First-principles data

crystal, space group, system, theory, result
InMoHf2, P4/mmm, pressurized to 2 GPa, r2SCAN meta-GGA, relative volume variation -1.480 %
K2GeBr4, C2/m, +1% (001) biaxial strain, BEEF-vdW, average volume per atom 35 Å^3/atom